trigonal CsScMnCl6 in P312; DFT-LDA; magnetization M 0.56 μ_B/atom
cubic Ni7Cu in Fm-3m, in the unit cell of Pd7Cu; r2SCAN meta-GGA; magnetization M 0.68 μ_B/atom
Co4Hf3V in Im-3m; WC; magnetization M 0.63 μ_B/atom
InCrO2 in R-3m, +1% biaxial strain in the (11-20) plane; DFT (PBEsol); magnetization M 0.71 μ_B/atom
tetragonal WFe2Ni in P4/mmm, at p = 2.5 GPa; PBEsol+SOC; magnetization M 0.44 μ_B/atom
BaSrLaRuO6 in R3, +3% uniaxial strain along [11-20], other dimensions held; r2SCAN meta-GGA (remark: not the ground state); magnetization M 0.30 μ_B/atom
tetragonal ScMnPt2 in I4/mmm, in the unit cell of TiMnPt2; HSE06 hybrid DFT; magnetization M 1.13 μ_B/atom
orthorhombic CdCoCu4O6 in Pmm2; DFT (PBEsol) (remark: not the ground state); magnetization M 0.22 μ_B/atom
HfCo2Cu in P4/mmm; TPSS; magnetization M 0.19 μ_B/atom
tetragonal NbVF6 in I4/mmm, (001) biaxial strain, ε∥ = +4.5%, ε⊥ = 0; WC; magnetization M 0.00 μ_B/atom
trigonal Fe5In in P-3m1; DFT (PBEsol); magnetization M 1.90 μ_B/atom
Nb3Ni in Pm-3n, on the lattice of Nb3Pt; HSE06 hybrid DFT; magnetization M 0.00 μ_B/atom